Computed values

Q: What does HSE06 give for sodium indate (NaInO2) (R-3m) (-1.6% [1-100] uniaxial strain)?
A: The volume is 12.4 Å³ per atom.

Q: What does HSE06 give for Na5InF8 (I-4)?
A: The ΔH_f is -2.76 eV atom⁻¹.

Task: estimate the LAK result for BaVCoP2 (I-4m2) (under 6 GPa).
Answer: net spin moment 0.50 Bohr magnetons per atom

Task: estimate the HSE06 result for hafnium monoxide (HfO) (P-62m) (-1% [11-20] uniaxial strain) (remark: doubtful).
Answer: theoretical energy gap 0.45 eV

Q: What does HSE06 give for MoW5Ir4Ni2 (Cm) ((001)-plane biaxial strain: +2.4%)?
A: The average DOS within approximately ±0.4 eV of the Fermi level is 0.558 states/eV per atom.

Task: estimate the PBEsol result for InGeTe2 (R-3m).
Answer: average DOS within approximately ±0.4 eV of the Fermi level 0.395 states/eV per atom

Q: What does PBEsol give for calcium hafnium sulfide (CaHfS3) (R-3)?
A: The strong optical absorption onset E_onset at 10 μm⁻¹ is 2.440 eV, the power reflection coefficient at 589 nm is 28.62 %, the refractive index at 589 nm is 3.301, the absorption index k at 589 nm is 0.003, the refractive index at 193 nm is 2.321 and the absorption index k at 193 nm is 1.727.

Q: What does HSE06 give for AuGaSe2 (C2/m) (in the AuAlSe2 lattice)?
A: The theoretical minimum direct energy gap is 1.276 eV.

Task: estimate the r2SCAN result for Al2GeTe (I-42d) (under 4 GPa).
Answer: bulk modulus 73 GPa

Q: What does vdW-DF-cx give for rhombohedral double perovskite Ba2BiTaO6?
A: The optical transition energy (median) is 6.319 eV.

Task: estimate the EAM (force field) result for Cu7Fe (I4/mmm).
Answer: volume 11.8 Å³ per atom

Task: estimate the r²SCAN+D3(BJ) result for C18H4F4N4S4 (P-1) (at 1.5 GPa) (remark: doubtful).
Answer: effective mass of electrons 1.64 m0

Q: What does HSE12s give for CaPdGa (P21/c)?
A: The volume is 21.2 Å³ per atom.

Task: estimate the PET-OMat-S (machine-learned potential) result for Ti2Ir2Co2CdGa (P-4m2) (in the Ti2Ir2Co2ZnGa lattice).
Answer: elastic constant C44 117.6 GPa, VRH Poisson's ratio 0.381, aggregate compressional wave velocity V_P 5.278 km/s, polycrystalline shear wave velocity 2.311 km/s and θ_D from the mean sound velocity 325.9 K

Task: estimate the PBEsol result for Nb3W3Mo2 (Cmm2) (+3% uniaxial strain along [100]).
Answer: volume 16.4 Å³ per atom

Q: What does PET-OMat-S (machine-learned potential) give for WV3C2N2 (P-6m2) (remark: without LO-TO splitting)?
A: The highest phonon wavenumber at q = 0 (without LO–TO splitting) is 705 cm^-1.